Relaxed structures from a DFT study of the reaction As4(g) → As4* (adsorption of a growth species) on clean GaSb(110)

They can include metastable forms and reference structures, such as a clean host or a free molecule. Learned potentials proposed many of the starting structures, and made any amorphous part.

A slab (As4Ga30H12Sb30), relaxed in r2SCAN+rVV10 with the first 24 atoms held:
76
Lattice="12.9505 0 0 0 12.2098 0 0 0 27.5" pbc="T T F"
H 2.158 3.586 6
H 6.475 3.586 6
H 10.792 3.586 6
H 2.158 9.691 6
H 6.475 9.691 6
H 10.792 9.691 6
H 0 0.906 6.122
H 4.317 0.906 6.122
H 8.634 0.906 6.122
H 0 7.011 6.122
H 4.317 7.011 6.122
H 8.634 7.011 6.122
Ga 0 0 7.404
Ga 4.317 0 7.404
Ga 8.634 0 7.404
Sb 2.158 4.579 7.404
Sb 6.475 4.579 7.404
Sb 10.792 4.579 7.404
Ga 0 6.105 7.404
Ga 4.317 6.105 7.404
Ga 8.634 6.105 7.404
Sb 2.158 10.684 7.404
Sb 6.475 10.684 7.404
Sb 10.792 10.684 7.404
Ga 2.158 2.975 9.521
Ga 6.474 2.973 9.519
Ga 10.793 2.973 9.519
Ga 2.159 9.076 9.517
Ga 6.477 9.076 9.516
Ga 10.79 9.075 9.516
Sb 0.001 1.446 9.575
Sb 4.316 1.446 9.575
Sb 8.634 1.447 9.573
Sb -0.001 7.554 9.575
Sb 4.317 7.553 9.575
Sb 8.633 7.55 9.576
Sb 2.158 4.491 11.705
Sb 6.475 4.486 11.703
Sb 10.792 4.485 11.703
Ga 4.319 6.02 11.71
Ga 8.633 6.017 11.71
Ga 12.947 6.02 11.709
Sb 2.158 10.569 11.713
Sb 6.475 10.577 11.707
Sb 10.792 10.577 11.707
Ga 0.003 12.106 11.698
Ga 4.314 12.107 11.698
Ga 8.634 12.111 11.697
Sb 0 1.468 13.828
Sb 4.316 1.469 13.828
Sb 8.634 1.476 13.826
Ga 2.157 3.004 13.916
Ga 6.474 3.012 13.921
Ga 10.793 3.01 13.92
Sb 8.633 7.548 13.861
Sb 4.326 7.558 13.872
Sb 12.94 7.558 13.872
Ga 2.158 9.091 13.942
Ga 6.488 9.103 13.933
Ga 10.779 9.102 13.933
Ga 4.325 5.541 15.544
Ga 12.942 5.541 15.544
Ga 0.015 11.688 15.511
Ga 4.3 11.689 15.51
Ga 8.634 11.7 15.512
Ga 8.634 5.693 15.719
Sb 6.483 4.237 16.282
Sb 10.784 4.236 16.281
Sb 2.158 4.253 16.278
Sb 2.158 10.386 16.284
Sb 6.471 10.419 16.263
Sb 10.795 10.417 16.265
As 9.869 7.246 18.093
As 7.395 7.255 18.083
As 8.63 8.586 19.688
As 8.621 6.138 19.862

A slab (As4Ga30H12Sb30), relaxed in r2SCAN+rVV10 with the first 24 atoms held:
76
Lattice="12.9505 0 0 0 12.2098 0 0 0 27.5" pbc="T T F"
H 2.158 3.586 6
H 6.475 3.586 6
H 10.792 3.586 6
H 2.158 9.691 6
H 6.475 9.691 6
H 10.792 9.691 6
H 0 0.906 6.122
H 4.317 0.906 6.122
H 8.634 0.906 6.122
H 0 7.011 6.122
H 4.317 7.011 6.122
H 8.634 7.011 6.122
Ga 0 0 7.404
Ga 4.317 0 7.404
Ga 8.634 0 7.404
Sb 2.158 4.579 7.404
Sb 6.475 4.579 7.404
Sb 10.792 4.579 7.404
Ga 0 6.105 7.404
Ga 4.317 6.105 7.404
Ga 8.634 6.105 7.404
Sb 2.158 10.684 7.404
Sb 6.475 10.684 7.404
Sb 10.792 10.684 7.404
Ga 2.16 2.973 9.517
Ga 6.475 2.975 9.522
Ga 10.792 2.975 9.522
Ga 2.152 9.077 9.518
Ga 6.478 9.072 9.514
Ga 10.795 9.073 9.514
Sb 0.001 1.448 9.573
Sb 4.318 1.444 9.576
Sb 8.634 1.446 9.572
Sb 12.949 7.546 9.582
Sb 4.314 7.559 9.57
Sb 8.636 7.55 9.579
Sb 2.159 4.491 11.695
Sb 6.468 4.5 11.7
Sb 10.79 4.481 11.711
Ga 4.311 6.029 11.702
Ga 8.638 6.022 11.72
Ga 12.946 6.015 11.72
Sb 2.155 10.572 11.715
Sb 6.478 10.564 11.709
Sb 10.799 10.577 11.704
Ga 0.004 12.115 11.699
Ga 4.321 12.097 11.696
Ga 8.632 12.1 11.689
Sb 0.007 1.489 13.823
Sb 4.316 1.461 13.822
Sb 8.619 1.496 13.793
Ga 2.175 3.018 13.908
Ga 6.459 3.02 13.911
Ga 10.788 3.016 13.939
Sb 0.01 7.505 13.899
Sb 4.313 7.56 13.868
Sb 8.654 7.56 13.888
Ga 2.136 9.084 13.937
Ga 6.481 9.09 13.939
Ga 10.826 9.096 13.923
Ga 4.325 5.548 15.543
Ga 0.024 11.719 15.512
Ga 4.305 11.688 15.513
Ga 8.526 11.743 15.483
Ga 8.655 5.54 15.562
Ga 0.003 5.693 15.86
Sb 10.738 10.525 16.202
Sb 2.189 4.223 16.265
Sb 10.789 4.216 16.299
Sb 6.482 4.253 16.28
Sb 2.153 10.395 16.277
Sb 6.447 10.384 16.288
As 11.874 7.828 17.421
As 0.479 6.212 18.711
As 0.375 8.596 19.181
As 11.424 7.134 19.709

A slab (As4Ga30H12Sb30), relaxed in r2SCAN+rVV10 with the first 24 atoms held:
76
Lattice="12.9505 0 0 0 12.2098 0 0 0 27.5" pbc="T T F"
H 2.158 3.586 6
H 6.475 3.586 6
H 10.792 3.586 6
H 2.158 9.691 6
H 6.475 9.691 6
H 10.792 9.691 6
H 0 0.906 6.122
H 4.317 0.906 6.122
H 8.634 0.906 6.122
H 0 7.011 6.122
H 4.317 7.011 6.122
H 8.634 7.011 6.122
Ga 0 0 7.404
Ga 4.317 0 7.404
Ga 8.634 0 7.404
Sb 2.158 4.579 7.404
Sb 6.475 4.579 7.404
Sb 10.792 4.579 7.404
Ga 0 6.105 7.404
Ga 4.317 6.105 7.404
Ga 8.634 6.105 7.404
Sb 2.158 10.684 7.404
Sb 6.475 10.684 7.404
Sb 10.792 10.684 7.404
Ga 2.156 2.973 9.517
Ga 6.475 2.975 9.522
Ga 10.792 2.975 9.522
Ga 2.164 9.076 9.518
Ga 6.472 9.074 9.515
Ga 10.79 9.072 9.514
Sb -0.001 1.444 9.576
Sb 4.316 1.448 9.573
Sb 8.633 1.446 9.572
Sb 4.318 7.547 9.581
Sb 8.631 7.55 9.579
Sb 0.003 7.559 9.57
Sb 2.157 4.49 11.696
Sb 6.477 4.481 11.711
Sb 10.799 4.499 11.701
Ga 0.005 6.029 11.702
Ga 4.321 6.014 11.717
Ga 8.63 6.021 11.72
Sb 2.161 10.572 11.714
Sb 6.467 10.576 11.705
Sb 10.789 10.565 11.708
Ga 4.313 12.115 11.699
Ga 8.635 12.1 11.69
Ga 12.946 12.098 11.696
Sb 0.001 1.46 13.824
Sb 4.309 1.488 13.824
Sb 8.648 1.494 13.795
Ga 2.141 3.019 13.91
Ga 6.479 3.014 13.938
Ga 10.808 3.019 13.913
Sb 4.306 7.507 13.894
Sb 0.003 7.561 13.866
Sb 8.613 7.561 13.886
Ga 2.18 9.086 13.937
Ga 6.44 9.096 13.924
Ga 10.786 9.091 13.938
Ga 12.941 5.551 15.542
Ga 0.013 11.686 15.515
Ga 4.291 11.716 15.511
Ga 8.735 11.74 15.485
Ga 8.613 5.543 15.56
Ga 4.313 5.685 15.845
Sb 6.524 10.52 16.205
Sb 2.126 4.226 16.267
Sb 6.479 4.217 16.297
Sb 10.785 4.256 16.281
Sb 2.165 10.391 16.28
Sb 10.818 10.385 16.287
As 5.366 7.811 17.432
As 3.887 6.162 18.747
As 3.983 8.536 19.267
As 5.918 7.086 19.688

A slab (As4Ga30H12Sb30), relaxed in r2SCAN+rVV10 with the first 24 atoms held:
76
Lattice="12.9505 0 0 0 12.2098 0 0 0 27.5" pbc="T T F"
H 2.158 3.586 6
H 6.475 3.586 6
H 10.792 3.586 6
H 2.158 9.691 6
H 6.475 9.691 6
H 10.792 9.691 6
H 0 0.906 6.122
H 4.317 0.906 6.122
H 8.634 0.906 6.122
H 0 7.011 6.122
H 4.317 7.011 6.122
H 8.634 7.011 6.122
Ga 0 0 7.404
Ga 4.317 0 7.404
Ga 8.634 0 7.404
Sb 2.158 4.579 7.404
Sb 6.475 4.579 7.404
Sb 10.792 4.579 7.404
Ga 0 6.105 7.404
Ga 4.317 6.105 7.404
Ga 8.634 6.105 7.404
Sb 2.158 10.684 7.404
Sb 6.475 10.684 7.404
Sb 10.792 10.684 7.404
Ga 2.157 2.973 9.517
Ga 6.475 2.975 9.522
Ga 10.792 2.975 9.522
Ga 2.165 9.077 9.518
Ga 6.472 9.074 9.514
Ga 10.789 9.072 9.514
Sb -0.001 1.444 9.576
Sb 4.316 1.448 9.573
Sb 8.633 1.446 9.572
Sb 4.318 7.547 9.581
Sb 8.631 7.55 9.579
Sb 0.003 7.559 9.57
Sb 2.157 4.49 11.696
Sb 6.477 4.481 11.711
Sb 10.799 4.499 11.701
Ga 0.006 6.029 11.702
Ga 4.321 6.014 11.719
Ga 8.63 6.021 11.72
Sb 2.161 10.572 11.714
Sb 6.467 10.576 11.705
Sb 10.789 10.565 11.708
Ga 4.313 12.115 11.699
Ga 8.635 12.1 11.689
Ga 12.946 12.098 11.696
Sb 0.002 1.459 13.824
Sb 4.309 1.488 13.824
Sb 8.648 1.495 13.795
Ga 2.141 3.019 13.91
Ga 6.478 3.015 13.938
Ga 10.809 3.019 13.913
Sb 4.306 7.505 13.896
Sb 0.003 7.562 13.866
Sb 8.613 7.561 13.886
Ga 2.181 9.086 13.937
Ga 6.44 9.096 13.924
Ga 10.786 9.091 13.938
Ga 12.94 5.551 15.54
Ga 0.016 11.685 15.515
Ga 4.293 11.716 15.512
Ga 8.738 11.74 15.484
Ga 8.612 5.543 15.56
Ga 4.313 5.686 15.85
Sb 6.527 10.52 16.204
Sb 2.124 4.226 16.266
Sb 6.478 4.218 16.298
Sb 10.785 4.256 16.28
Sb 2.167 10.39 16.281
Sb 10.82 10.386 16.287
As 5.37 7.81 17.432
As 3.876 6.172 18.744
As 3.978 8.549 19.255
As 5.905 7.093 19.693

A slab (As4Ga30H12Sb30), relaxed in r2SCAN+rVV10 with the first 24 atoms held:
76
Lattice="12.9505 0 0 0 12.2098 0 0 0 27.5" pbc="T T F"
H 2.158 3.586 6
H 6.475 3.586 6
H 10.792 3.586 6
H 2.158 9.691 6
H 6.475 9.691 6
H 10.792 9.691 6
H 0 0.906 6.122
H 4.317 0.906 6.122
H 8.634 0.906 6.122
H 0 7.011 6.122
H 4.317 7.011 6.122
H 8.634 7.011 6.122
Ga 0 0 7.404
Ga 4.317 0 7.404
Ga 8.634 0 7.404
Sb 2.158 4.579 7.404
Sb 6.475 4.579 7.404
Sb 10.792 4.579 7.404
Ga 0 6.105 7.404
Ga 4.317 6.105 7.404
Ga 8.634 6.105 7.404
Sb 2.158 10.684 7.404
Sb 6.475 10.684 7.404
Sb 10.792 10.684 7.404
Ga 2.158 2.973 9.519
Ga 6.476 2.973 9.519
Ga 10.792 2.974 9.521
Ga 2.16 9.075 9.516
Ga 6.473 9.076 9.516
Ga 10.792 9.075 9.517
Sb -0.001 1.446 9.575
Sb 4.317 1.447 9.573
Sb 8.635 1.446 9.575
Sb 4.317 7.55 9.576
Sb 0.001 7.553 9.575
Sb 8.633 7.553 9.575
Sb 2.159 4.485 11.703
Sb 6.475 4.485 11.703
Sb 10.792 4.49 11.705
Ga 0.002 6.02 11.71
Ga 4.317 6.017 11.71
Ga 8.631 6.02 11.709
Sb 2.159 10.577 11.707
Sb 6.475 10.577 11.708
Sb 10.793 10.569 11.713
Ga 4.317 12.111 11.698
Ga 8.637 12.106 11.698
Ga 12.949 12.107 11.698
Sb 0 1.471 13.828
Sb 4.317 1.476 13.826
Sb 8.634 1.468 13.828
Ga 2.157 3.012 13.922
Ga 6.478 3.01 13.919
Ga 10.792 3.004 13.916
Sb 4.317 7.548 13.862
Sb 0.01 7.558 13.873
Sb 8.625 7.558 13.873
Ga 2.171 9.102 13.934
Ga 6.463 9.102 13.934
Ga 10.792 9.091 13.942
Ga 0.011 5.542 15.546
Ga 8.628 5.54 15.544
Ga 4.316 11.7 15.513
Ga 8.647 11.688 15.512
Ga 12.932 11.691 15.509
Ga 4.321 5.693 15.72
Sb 2.168 4.238 16.283
Sb 6.471 4.235 16.28
Sb 10.794 4.252 16.279
Sb 2.152 10.42 16.263
Sb 6.477 10.417 16.265
Sb 10.791 10.387 16.283
As 5.583 7.234 18.105
As 3.108 7.268 18.071
As 4.345 8.601 19.675
As 4.308 6.155 19.872
